Calculations on the reaction 1/2 [NiCl2]2(g) + chd(g) → Ni(s) + C6H6(g) + 2 HCl(g) (chd: 1,3-cyclohexadiene) with RPBE//rev-vdW-DF2 (remark: this method missed its lab check, putting depositions too far uphill) yield a ΔE_rxn (electronic) of -0.89 eV, a thermodynamic driving force as ΔG of reaction at 200 °C, each gas at 1 bar of -1.80 eV, a thermodynamic driving force as ΔG of reaction at 300 °C, each gas at 1 bar of -1.95 eV and a thermodynamic driving force as ΔG of reaction at 400 °C, each gas at 1 bar of -2.10 eV.